Calculated properties

compound, case, theory, remark, result
HfO2/Si(001) interface, O atom (bonded to 3 Hf at 2.06 to 2.14 Å; 1.9 Å from the defect's centre; 6.9 Å into the amorphous HfO2 from the interface) at an O vacancy (charge +2; 6.6 Å into the amorphous HfO2 from the interface) in a stack, PBEsol ΔSCF on HSE06 geometries, atoms' shifts narrowly missed their lab check; one small model of the interface, final-state (screening) contribution to the O 1s binding energy shift relative to the same atom in the defect-free structure -0.02 eV
hydroxylated (0001) surface of wurtzite ZnO with 5.6 bridging OH groups per nm², "O atom (in CHO; bonded to C, and to Zn of the surface) of reacted HCOOH (split into OH (on Zn) and CHO (on O and Zn)), adsorbate coverage of 0.92 per nm²", r2SCAN ΔSCF on r2SCAN+rVV10 geometries, the slab has an unscreened polarization field; other products may be lower, final-state component of the O 1s CLS (referenced to the substrate line) 1.32 eV